DFT results

tetragonal Pd$_6$CuCr (P4/mmm, tetragonal) by PBEsol (remark: not the ground state) → lowest optical phonon frequency at Γ (imaginary shown as negative) 64.13 cm^-1
hexagonal Fe$_3$UB$_2$ (P6/mmm, hexagonal) by CHGNet 0.3.0 (machine-learned potential) → lowest optical phonon frequency at Γ (imaginary shown as negative) 57.79 cm^-1
tetragonal GaMnSc (P4/nmm, tetragonal) by r²SCAN (remark: doubtful) → lowest optical phonon frequency at Γ (imaginary shown as negative) 112.8 cm^-1
NiAg3Cu4 (Pmm2) by EAM (force field) → lowest optical phonon frequency at Γ (imaginary shown as negative) 85.71 cm^-1
ScTi2Mn3 (P4/mmm) by SevenNet-l3i5 (machine-learned potential) → lowest optical phonon frequency at Γ (imaginary shown as negative) 72.56 cm^-1
triclinic C$_{10}$H$_8$N$_2$O$_2$Te (P$\bar{1}$, triclinic) by rVV10 → lowest optical phonon frequency at Γ (imaginary shown as negative) 39.55 cm^-1
trigonal Co$_2$RuW$_2$Si$_4$ (P3m1, trigonal) by PBEsol → lowest optical phonon frequency at Γ (imaginary shown as negative) 84.85 cm^-1
rhombohedral YCaPTe (R3m, rhombohedral) by PBEsol → lowest optical phonon frequency at Γ (imaginary shown as negative) 112.8 cm^-1